r2SCAN+rVV10 predicts that Cs2Hg3S8Sn2 [P-1, #2] has an average QTAIM charge of Cs of 0.84 e, an average QTAIM charge of Hg of 0.53 e, an average QTAIM charge of Sn of 1.58 e and an average QTAIM charge of S of -0.81 e. r2SCAN+rVV10 gives Cs4CuAgAs2 [C2/m] a bulk modulus B of 20 GPa. r²SCAN predicts that B2BaO6Ru [R-3c, #167] has an O 2p orbital occupancy per atom of 4.9 and a normalized first moment of the occupied O 2p projected density of states about the VBM of -4.75 eV. r²SCAN predicts that Ga2SbSr5 [I4/mcm, #140] has a magnetic polarization J of 0.096 T and a spin polarisation at the Fermi level of 44 %. r²SCAN gives Ca2Ru3B5 [C2] a N(EF) of 0.24 per eV per atom. r2SCAN shifted to the HSE06 gap gives CeNpO8Y2 [Pmmm, #47] a calculated absorption onset energy minus bandgap of 0.00 eV, a lowest photon energy with direct absorption coefficient α_dir ≥ 10 μm⁻¹ of 2.21 eV, a direct optical absorption coefficient α at λ = 589 nm of 0.00 per μm and a maximum theoretical PV efficiency for a 0.5-micrometer-thick absorber (direct absorption only) of 16.1 %. r²SCAN gives AlPtTa [F-43m, #216] an energy offset between the first and second valence bands of 0.00 eV. r²SCAN predicts that Zr2PbC [P63/mmc] has an interband ε2 averaged over 800–2500 nm of 24. HSE gives ErWO4Br [P-1] (remark: 4f levels left out) a calculated energy gap of 3.69 eV. r²SCAN predicts that NpPaPu2S4 [P2/m, #10] has a density of states at the Fermi level with spin-orbit coupling of 0.76 per eV per atom. r²SCAN gives GaIrRhTi [F-43m, #216] a cell volume per atom of 14.2 Å³ per atom. r²SCAN predicts that Bi2ClO4Tl [P4/mmm, #123] has an average QTAIM charge of Tl of 1.70 e, an average QTAIM charge of Bi of 1.88 e, an average QTAIM charge of Cl of -0.78 e and an average QTAIM charge of O of -1.17 e. r²SCAN predicts that AuK3O3 [P21/c, #14] has an average Bader volume of K of 19.6 Å3, an average Bader volume of Au of 21.3 Å3 and an average Bader volume of O of 16.1 Å3. HSE gives Ba2Zn2ClF7 [P21/m] a calculated energy gap of 6.35 eV. r²SCAN predicts that O5Se2Y2Zr2 [I4/mmm, #139] has an Y 4d orbital occupancy per atom of 1.4, a normalized first moment of the occupied Y 4d projected density of states about the VBM of -3.23 eV, a Zr 4d orbital occupancy per atom of 1.8, a normalized first moment of the occupied Zr 4d projected density of states about the VBM of -5.22 eV, an O 2p orbital occupancy per atom of 4.9 and a normalized first moment of the occupied O 2p projected density of states about the VBM of -4.39 eV. r²SCAN gives GaNbV [Imma, #74] a calculated energy gap of 0.00 eV. r2SCAN+rVV10 gives Hg2ITe [Ima2, #46] an I 5p orbital occupancy per atom of 5.7 and a DOS-weighted average of E − EF over occupied I 5p states of -2.48 eV. r²SCAN predicts that Ge3NbNi12 [P4/mmm, #123] has a maximum ρλ over the transport axes of 146 ×10⁻¹⁶ Ω m². r²SCAN predicts that GaScYZn [F-43m, #216] (remark: metallic, and in good metals electrons carry most of the heat) has a bulk/shear modulus ratio of 1.63, a longitudinal speed of sound of 5.05 km/s, a shear wave velocity of 2.94 km/s, an average sound velocity of 3.26 km/s, a Debye temperature θD of 354 K and a minimum lattice thermal conductivity κ_min of 0.81 W m-1 K-1. r²SCAN predicts that CHfTiZn [R3m, #160] has a Hf 5d projected DOS at the Fermi level (states/eV per Hf atom) of 0.60, a Ti 3d projected DOS at the Fermi level (states/eV per Ti atom) of 0.77, a Zn 3d projected DOS at the Fermi level (states/eV per Zn atom) of 0.008 and a C 2p projected DOS at the Fermi level (states/eV per C atom) of 0.12. r²SCAN predicts that C2SbSnV4 [P-6m2, #187] has an imaginary dielectric function ε2 (interband only) at 0.5 eV of 51, an imaginary dielectric function ε2 (interband only) at 0.75 eV of 60, an imaginary dielectric function ε2 (interband only) at 1 eV of 51, an imaginary dielectric function ε2 (interband only) at 1.25 eV of 38, an imaginary dielectric function ε2 (interband only) at 1.5 eV of 26 and an imaginary dielectric function ε2 (interband only) at 2 eV of 17. r²SCAN predicts that AlIr2Sr2 [Immm, #71] has an average Bader volume of Sr of 18.9 Å3, an average Bader volume of Ir of 32.2 Å3 and an average Bader volume of Al of 11.5 Å3. r²SCAN gives AlCrV4 [C2/m, #12] an Al NQCC (absolute value) of 1.07 MHz and a position of the highest-frequency peak in the aluminum NQR spectrum of 0.300 MHz. r²SCAN gives InRhRuTa [F-43m, #216] a nearest-neighbour Ru–In distance of 2.75 Å, a nearest-neighbour Ta–Rh distance of 2.75 Å and a nearest-neighbour Ta–Ru distance of 2.75 Å.